Computed values

r2SCANh gives SiGeO4 (space group P1) (-0.5% biaxial strain in the (100) plane) a computed E_gap of 6.14 eV.

rMS-RPBEl gives YCr2GeSi (space group I4mm) (remark: not the ground state; doubtful) an enthalpy of formation of -0.32 eV per atom.

PBEsol predicts that Cu2InO4 (space group I41/a) (remark: doubtful) has an isotropic shear modulus μ (Hill approximation) of 56.20 GPa, a Hill Young's modulus EH of 151.9 GPa, an elastic modulus C11 of 253.2 GPa, an elastic modulus C12 of 128.3 GPa, an elastic modulus C13 of 115.6 GPa and an elastic modulus C33 of 314.1 GPa.

PBEsol gives Ti₂Pt₂Ag₂InAl (space group P-4m2) a lowest zone-center optical phonon frequency (negative if imaginary) of 55.60 cm-1.